| Formula | System | Theory | Remark | Result |
|---|---|---|---|---|
| O vacancy near the interface of SiO2 on Si3N4 (model 2) | layer: amorphous SiO2, distance from interface 1: 5.4 Å, bonded atoms: 2 Si | hybrid DFT (HSE06) | one site in one model; one charge is only metastable; the carrier is trapped on other atoms nearby; its rebonding leaves an atom further out short of a bond; this method missed its lab check | (+1/0) charge transition level above the a-Si3N4 VBM -0.24 eV; Ec − E(+1/0), amorphous Si3N4 4.69 eV; (+1/0) charge transition level above the a-SiO2 VBM 2.44 eV; Ec − E(+1/0), amorphous SiO2 5.04 eV |
| near-interface nitrogen vacancy in a-Al2O3/a-Si3N4 | layer: amorphous Si3N4, distance from interface 2: 5.2 Å, bonded atoms: 3 Si | TASK | one site in one model; one charge is only metastable; the same calculation in HSE06 missed its lab check | (+2/+1) charge transition level above the a-Si3N4 VBM -0.17 eV |